DFT results

G0W0 from r²SCAN (with r²SCAN's spin-orbit coupling added) run on RbScSnO4 (space group Pm) finished: theoretical lowest direct energy gap at the G0W0 level including spin–orbit interaction = 5.43 eV, theoretical G₀W₀+SOC gap difference Eg(direct) − Eg(fundamental) = 0.22 eV
G0W0 from r²SCAN (with r²SCAN's spin-orbit coupling added) run on Li6AcSb3 (space group R-3m) finished: theoretical lowest direct energy gap at the G0W0 level including spin–orbit interaction = 1.36 eV, theoretical G₀W₀+SOC gap difference Eg(direct) − Eg(fundamental) = 0.56 eV
G0W0 from r²SCAN (with r²SCAN's spin-orbit coupling added) run on KAlTe2 (space group I-42d) finished: theoretical lowest direct energy gap at the G0W0 level including spin–orbit interaction = 3.47 eV, theoretical G₀W₀+SOC gap difference Eg(direct) − Eg(fundamental) = 0.00 eV
G0W0 from r²SCAN (with r²SCAN's spin-orbit coupling added) run on Mg2Cd3TeSe4 (space group I-4m2) finished: theoretical lowest direct energy gap at the G0W0 level including spin–orbit interaction = 2.34 eV, theoretical G₀W₀+SOC gap difference Eg(direct) − Eg(fundamental) = 0.00 eV
G0W0 from r²SCAN (with r²SCAN's spin-orbit coupling added) run on monoclinic calcium gallate finished: theoretical lowest direct energy gap at the G0W0 level including spin–orbit interaction = 5.53 eV, theoretical G₀W₀+SOC gap difference Eg(direct) − Eg(fundamental) = 0.00 eV
G0W0 from r²SCAN (with r²SCAN's spin-orbit coupling added) run on PdSiSe3 (space group C2/m) finished: theoretical lowest direct energy gap at the G0W0 level including spin–orbit interaction = 2.24 eV, theoretical G₀W₀+SOC gap difference Eg(direct) − Eg(fundamental) = 0.24 eV
G0W0 from r²SCAN (with r²SCAN's spin-orbit coupling added) run on Ba2BeAl2Si3O12 (space group R3) finished: theoretical lowest direct energy gap at the G0W0 level including spin–orbit interaction = 7.53 eV, theoretical G₀W₀+SOC gap difference Eg(direct) − Eg(fundamental) = 0.05 eV
G0W0 from r²SCAN (with r²SCAN's spin-orbit coupling added) run on Zn2Pt2W3MoS16 (space group Cmm2) finished: theoretical lowest direct energy gap at the G0W0 level including spin–orbit interaction = 2.17 eV, theoretical G₀W₀+SOC gap difference Eg(direct) − Eg(fundamental) = 0.03 eV
G0W0 from r²SCAN (with r²SCAN's spin-orbit coupling added) run on MgTe (magnesium telluride) (space group P-3m1) finished: theoretical lowest direct energy gap at the G0W0 level including spin–orbit interaction = 3.46 eV, theoretical G₀W₀+SOC gap difference Eg(direct) − Eg(fundamental) = 0.00 eV
G0W0 from r²SCAN (with r²SCAN's spin-orbit coupling added) run on K3TlNbO3F3 (space group I4mm) finished: theoretical lowest direct energy gap at the G0W0 level including spin–orbit interaction = 4.57 eV, theoretical G₀W₀+SOC gap difference Eg(direct) − Eg(fundamental) = 0.94 eV
G0W0 from r²SCAN (with r²SCAN's spin-orbit coupling added) run on Cs4Ca3I10 (space group I4/mmm) finished: theoretical lowest direct energy gap at the G0W0 level including spin–orbit interaction = 6.07 eV, theoretical G₀W₀+SOC gap difference Eg(direct) − Eg(fundamental) = 0.15 eV
G0W0 from r²SCAN (with r²SCAN's spin-orbit coupling added) run on Cs2KGaSb2 (space group Ibam) finished: theoretical lowest direct energy gap at the G0W0 level including spin–orbit interaction = 1.64 eV, theoretical G₀W₀+SOC gap difference Eg(direct) − Eg(fundamental) = 0.01 eV
G0W0 from r²SCAN (with r²SCAN's spin-orbit coupling added) run on BiSbO2S (space group P2_1/m) finished: theoretical lowest direct energy gap at the G0W0 level including spin–orbit interaction = 2.09 eV, theoretical G₀W₀+SOC gap difference Eg(direct) − Eg(fundamental) = 0.11 eV
G0W0 from r²SCAN (with r²SCAN's spin-orbit coupling added) run on Be2PI (space group I-42d) finished: theoretical lowest direct energy gap at the G0W0 level including spin–orbit interaction = 2.95 eV, theoretical G₀W₀+SOC gap difference Eg(direct) − Eg(fundamental) = 0.00 eV
G0W0 from r²SCAN run on Sc4O4(OH)2S (space group R-3m) finished: theoretical lowest direct energy gap at the G0W0 level including spin–orbit interaction = 4.70 eV, theoretical G₀W₀+SOC gap difference Eg(direct) − Eg(fundamental) = 0.51 eV
G0W0 from r²SCAN (with r²SCAN's spin-orbit coupling added) run on NbO2 (space group Pna21) finished: theoretical lowest direct energy gap at the G0W0 level including spin–orbit interaction = 1.19 eV, theoretical G₀W₀+SOC gap difference Eg(direct) − Eg(fundamental) = 0.09 eV